First-principles data

According to B3LYP-D4/C-PCM, the first transition state in the aqueous oxidation of the Ge-Si bond of Ge(SiH3)2(OH)-SiH3 (a cluster model of SiGe) by H2O2 with F⁻ (3 further explicit waters, etchant at 1 mol/L, its parts already together, multistep oxidation; at this point: Si-F forms) has a Ge-Si distance (bond to the leaving group) of 2.429 Å and a magnitude of the imaginary frequency of 74 cm-1.

At the r²SCAN on r²SCAN+rVV10 geometries level, a Cl atom (bonded to Al) of intact adsorbed AlCl3 on fluorinated monoclinic HfO2(001), with 7.6 bridging F per nm² (coverage 0.95 per nm²) (remark: one of several forms of this termination; the surface is metastable, as it has a lower form) shows a Bader charge of Cl (ground state) of -0.79 e, a Bader charge of Cl (with the core hole, counting its charge) of 0.05 e and an adsorbate's gain of Bader electrons with the core hole (which overstates the charge transfer) of 0.11.

At the harmonic transition-state theory on r²SCAN+rVV10//rev-vdW-DF2 level, the reaction Al(N(CH3)2)2(iPr-amd)* → Al(N(CH3)2)(iPr-amd)* + N(CH3)2* on Al-terminated Ni2Al3(10-11) (iPr-amd: N,N'-diisopropylacetamidinate) (remark: the same calculation in rev-vdW-DF2 missed its lab check on barriers) shows a log10 of the forward rate constant in s⁻¹ (200 °C) of 8.2, a log10 of the forward rate constant in s⁻¹ (300 °C) of 9.0, a log10 of the forward rate constant in s⁻¹ (400 °C) of 9.7, a log10 of the backward rate constant in s⁻¹ (300 °C, per site at unit coverages) of 2.7 and a log10 of the reaction probability per collision from the gas (300 °C) of 0.0.

According to harmonic transition-state theory on RPBE//rev-vdW-DF2, the reaction Ru(C6H6)(chd)* → Ru(cyclo[CCHCHCHCHCH])(chd)* + H* on Al/Ru-terminated RuAl(110) (chd: 1,3-cyclohexadiene) (remark: the reactant is unbound in this method, so this means little) has a log10 of the forward rate constant in s⁻¹ (200 °C) of 9.5, a log10 of the forward rate constant in s⁻¹ (300 °C) of 10.0 and a log10 of the forward rate constant in s⁻¹ (400 °C) of 10.3.

According to HSE06 on r²SCAN geometries, an O atom (neighbours In at 2.13 Å (which has 5 O), In at 2.16 Å (5 O), In at 2.18 Å (6 O), In at 2.28 Å (5 O); 2.53 Å from the defect) at an O vacancy holding one H (charge +1; as H on metal; the missing O was bonded to 4 In; nearest metals In at 2.0 Å, In at 2.1 Å, In at 2.2 Å, In at 2.9 Å and In at 3.5 Å) in glassy In₂O₃ (remark: such values missed their lab check; a learned potential made the glass; the sign means little, as η is near 1) has a quadrupole coupling C_Q of ¹⁷O of -2.31 MHz and a field-gradient asymmetry η of 0.87.

According to HSE06 on r²SCAN+rVV10 geometries, zinc blende ZnO co-doped with 16.7% Na and 16.7% In on the cation sites (stress-free, one quasi-random Zn32Na8In8O48 cell) (remark: not checked against measurements) has an energy relative to the wurtzite phase of 9.0 meV per formula unit.

According to LAK on r²SCAN geometries, crystalline germanium (Fd-3m) doped to 1.4×10²¹ cm⁻³ with substitutional vanadium (3.12 atomic percent) (periodic array of neutral dopants, at the undoped r2SCAN lattice, no spin-orbit coupling, conduction band edge taken at L) (remark: not checked against measurements) has a magnetic moment per dopant of 2.22 μB, a magnetic moment on V of 2.11 μB and a magnetic moment on V's neighbors of -0.16 μB.

At the r²SCAN+rVV10 level, the band of the rock of SiH3 bonded to Si (2 modes per cell) at the reacting site after the step Si2H6(g) → Si2H5* + H* (at the two atoms of one dimer (bare Si and bare Si)) on clean Si₀.₂₅Ge₀.₇₅(001)-(2×1) surface (2.5 nm² cell) (remark: not checked against measurements; the product may have lower forms) shows an infrared intensity (per cell, field normal to the surface) of 4.6 km/mol.

According to LAK on r²SCAN geometries, GaSb (F-43m) with Ge on 6.25% of the Sb sites (1.1×10²¹ cm⁻³) (periodic array of neutral dopants, at the undoped r2SCAN+rVV10 lattice, no spin-orbit coupling) (remark: not checked against measurements) has a calculated band gap of the undoped host of 0.754 eV.

According to r²SCAN on HSE06 geometries, a selenium–gold defect pair (Se_Si–Au_Si) in diamond cubic Si (charge +1, spin 1, about C3v symmetry, nucleus: Si with 4 Si at 2.33 to 2.36 Å, 3.74 Å from the atom with the most spin, mean of 3 alike) (remark: the ground state is unsure; the isotropic part lacks core polarization) has an isotropic ²⁹Si hyperfine coupling a of 2.26 MHz and an axial ²⁹Si hyperfine coupling b (A∥ = a + 2b) of -0.47 MHz.

According to r²SCAN-D4/SMD//B3LYP-D4, the oxidative reaction between the HO₂⁻ ion and the Si–H bond of Si(SiH₃)₃–H (a molecular model of silicon) in aqueous medium (6 further explicit waters, etchant at 1 mol/L, one-step oxidation) (remark: this method missed its lab check; the change with temperature is unreliable) has a log10 of the Eyring rate per bond in s⁻¹ (80 °C, 1 mol/L of etchant) of 3.4.

According to PBEsol on r²SCAN+rVV10 geometries, a free-standing (010) film of 6 cation layers cut from polar orthorhombic (Pca21) ZrO2 (polar axis c, 2×1 cell, bare, doped with 1 Ge for Zr per 54 Å² cell, dopants in the outermost cation layer) (remark: not checked against measurements) has a solution energy (taking up rutile GeO2 and giving off monoclinic ZrO2) of -0.217 eV per Ge and a change on doping in the vacuum-level step (face near the dopants minus far face) of -0.18 eV.

At the r²SCAN+rVV10//rev-vdW-DF2 level, O adatom on Mo(321) precovered with 2.7 CH₂CHCH₂ per nm² (1.11 nm² cell) (remark: the same calculation in rev-vdW-DF2 missed its lab check on clean surfaces) shows a formation energy (against H2O(g) and H2(g)) of -1.82 eV and a change in adsorption energy from the clean surface (positive if weaker) of 0.13 eV.

According to optB86b-vdW on r²SCAN geometries, Os solute in Nb₂N (space group P3̄1m) (rich limits set by the pure elements or spontaneous vacancies, ignoring other compounds) (remark: the same calculation in r2SCAN missed its lab check) has an equilibrium activation energy of diffusion by Nb vacancies, from its most stable site (Nb-rich) of 5.69 eV and an equilibrium activation energy of diffusion by Nb vacancies, from its most stable site (N-rich) of 4.11 eV.

According to HSE06//r²SCAN+rVV10, the reaction H(surface) + 1/2 F2(g) → F(surface) + 1/2 H2(g) on diamond(100)-(2×1), with one H on each dimer atom, after replacing 1.0 H per nm² by F (1.01 nm² cell) (remark: r2SCAN+rVV10 missed its lab check on metals) has a mean reaction energy (from zero up to this coverage) of -2.07 eV.

At the PBEsol + harmonic transition-state theory on rescaled r²SCAN geometries and vibrations level, B migration by the interstitial mechanism in Ni2Si (space group Pnma) (in the fastest direction, along [010], under 1 bar each of B2H6 and H2, as if the solution stayed dilute and no compound formed) (remark: not checked against measurements; reaching this path from the most stable site may cost more) shows a log10 of the permeability in atoms/(m s) (100 °C) of -6.4, a log10 of the permeability in atoms/(m s) (400 °C) of 8.6 and a log10 of the permeability in atoms/(m s) (800 °C) of 15.6.

At the r²SCAN+rVV10 level, the reaction O-SiH2(NEt2)* + N2H4 → O-SiH2(NHNH2)* + HNEt2 (co-reactant's ligand exchange; following O-H* + SiH2(NEt2)2 → O-SiH2(NEt2)* + HNEt2; the grafted Si is bonded to one O of the surface) on hydroxylated α-cristobalite SiO₂(101) (single silanols, 4.9 OH/nm²) (1.63 nm² cell) (remark: this method missed its lab check on barriers; a higher saddle may lie on the way; the by-product is still bonded) shows a reverse barrier (from the adsorbed products) of 0.03 eV.

According to HSE06, Al_W+V_Se defect complex in free-standing 2H-WSe₂ single layer (remark: such sites, shapes and spins missed their lab check) has a net spin moment (charge -1) of 0.0 μB, a distance from the Al atom to its nearest neighbour, Se (charge -1) of 2.42 Å, a Bader charge of the Al atom (charge -1) of 2.23 e, a net spin moment (charge -2) of 1 μB, a distance from the Al atom to its nearest neighbour, Se (charge -2) of 2.42 Å and a Bader charge of the Al atom (charge -2) of 2.24 e.

At the DD-PBE0 on HSE06 geometries level, the tungsten interstitial (Wᵢ) in zinc-blende GaAs (space group F4̄3m) (charge +3, spin 3/2, about Td symmetry, nucleus: As with 4 Ga at 2.37 to 2.47 Å, 5.06 Å from the atom with the most spin, mean of 4 alike) shows a quadrupole coupling eQVzz/h of ⁷⁵As of 77.0 MHz and a net spin on the atom (in its Voronoi cell) of 0.020 electrons.

At the PBEsol level, Co (space group P6₃/mmc) (in uniaxial strain normal to (11-20), lateral lattice held) (remark: past the first instability in PBEsol) shows a strain energy (at 60% tensile strain) of 1139.1 meV/atom.

According to r2SCAN, an O atom (bonded to 4 In; 2.50 Å from the defect) at an O vacancy (charge +2; the missing O was bonded to 4 In; nearest metals In at 2.0 Å, In at 2.5 Å, In at 2.9 Å, In at 3.0 Å and Zn at 3.2 Å) in amorphous ternary oxide containing indium and zinc in a mole ratio of 5 to 1 (remark: not checked against measurements; a learned potential made the glass; includes a lasting rearrangement of the glass; without the cell's charged background, about 0.2 eV higher per unit of positive charge; with the core hole its sign may differ) has an initial-state O 1s binding-energy shift (relative to its element's mean in the defect-free film) of 0.45 eV and an initial-state O 1s binding-energy shift (relative to the same atom without the defect) of 0.41 eV.

At the r2SCAN level, an In atom (bonded to 6 O at 2.13 to 2.24 Å) in amorphous phase of In-Ga-Zn-O with 3:1:1 cation stoichiometry (defect-free, quenched sample 6) (remark: such values missed their lab check, which had only other elements; a learned potential made the glass) shows a quadrupole coupling C_Q of ¹¹⁵In of 144 MHz and a field-gradient asymmetry η of 0.68.

At the r²SCAN on r²SCAN+rVV10 geometries level, a slab model of the monoclinic Hf₀.₅Zr₀.₅O₂ (1̄11) surface (P21/c, free-standing, 6 cation layers) (Hf and Zr in alternate planes, bare, doped with 1 Ca for Hf and 1 O vacancy per 44 Å² cell, dopants in the second cation layer) (remark: the same calculation in r2SCAN+rVV10 missed its lab check; includes a move of the O vacancy to the surface) shows a segregation energy from the film's middle (negative if favorable) of -0.913 eV per Ca.

According to ωB97X-D3(BJ), the gas-phase ligand exchange Ru(CH3)Cp(CO)2 + Zn(C2H5)2 → Ru(C2H5)Cp(CO)2 + Zn(C2H5)(CH3) has a transition-state entropy at 298 K and 1 bar (relative to the separated reactants, singlet path) of -204.8 J/(mol K) and a zero-point contribution to the transition-state enthalpy (relative to the separated reactants, singlet path) of 1.5 kJ/mol.

At the r²SCAN on r²SCAN+rVV10 geometries level, a surface W atom (bonded to 10 W, and to Al of the adsorbate; level with the adsorbate-free surface's top heavy atom) beside intact adsorbed AlMe2Cl on bare (110)-oriented tungsten surface (coverage 0.88 per nm²) (remark: at best metastable, as a reacted form is lower) shows a Bader charge of W (ground state) of -0.44 e and a Bader charge of W (with the core hole, counting its charge) of -1.04 e.

At the r²SCAN on r²SCAN+rVV10 geometries level, a W atom (bonded to 6 C) of intact adsorbed W(CO)6 on hydroxylated monoclinic ZrO2(-111), with 4.5 bridging OH per nm² (coverage 0.75 per nm²) shows a Bader charge of W (ground state) of 1.57 e, a Bader charge of W (with the core hole, counting its charge) of 1.31 e and an adsorbate's gain of Bader electrons with the core hole (which overstates the charge transfer) of 0.07.

At the transition-state theory with Eckart tunneling on CCSD(T)//ωB97X-D3(BJ) level, the protonolysis reaction Ga(C₂H₅)₂(NH₂)(g) + NH₃(g) → Ga(C₂H₅)(NH₂)₂(g) + C₂H₆(g) (remark: the same calculation in ωB97M-V missed its lab check on rates; its basis overbinds saddles with such heavy atoms, so the barrier is probably too low) shows a log10 of the rate constant in cm³ molecule⁻¹ s⁻¹ (100 °C, high-pressure limit) of -25.7, a log10 of the rate constant in cm³ molecule⁻¹ s⁻¹ (200 °C, high-pressure limit) of -23.2, a log10 of the rate constant in cm³ molecule⁻¹ s⁻¹ (300 °C, high-pressure limit) of -21.5 and a log10 of the rate constant in cm³ molecule⁻¹ s⁻¹ (400 °C, high-pressure limit) of -20.1.

At the HSE06 level, Pt on Ba's site in tetragonal BaTiO3 (space group P4mm) (remark: the perfect host is probably unstable at 0 K; spin-orbit coupling matters here, and is left out; less sure for a partly filled d or f shell; the host's gap is unsure) shows a transition level above valence band (+5/+1) of 0.86 eV, a transition level below conduction band (+5/+1) of 2.49 eV, a transition level above valence band (+1/0) of 1.31 eV and a transition level below conduction band (+1/0) of 2.04 eV.

At the r2SCAN level, an O atom (bonded to 3 In and 1 Zn at 2.10 to 2.22 Å) in amorphous phase of In-Ga-Zn-O with 2:1:2 cation stoichiometry (defect-free, quenched sample 5) (remark: such values missed their lab check; a learned potential made the glass) shows a quadrupole coupling C_Q of ¹⁷O of -2.58 MHz and a field-gradient asymmetry η of 0.06.

At the r²SCAN+rVV10 level, Co_5/ZnO(101̄0) (wurtzite, bare surface) (remark: this method missed its lab check; reactions weren't searched for, so a lower one may exist) shows an energy of a form that breaks surface bonds, relative to the lowest intact form of -0.47 eV.

At the r2SCAN level, one S atom captured by the N monovacancy in TaN (space group P6̄m2) (S next to 6 Ta and 8 N) shows a Bader charge of S of -1.28 e and a Bader volume of S of 13.7 Å³.

According to DD-PBE0 on HSE06 geometries, a magnesium–hafnium defect pair (Mg_Ga–Hf_Ga) in β-Ga₂O₃ (charge +1, spin 1/2, on the Ga site with 6 O at a mean 2.00 Å and the Ga site with 6 O at a mean 2.00 Å, about C1 symmetry, nucleus: Ga with 4 O at 1.81 to 1.92 Å, 1.92 Å from the atom with the most spin) (remark: the isotropic part lacks core polarization) has an isotropic ⁶⁹Ga hyperfine coupling a of -74.8 MHz and an axial ⁶⁹Ga hyperfine coupling b (A∥ = a + 2b) of 2.12 MHz.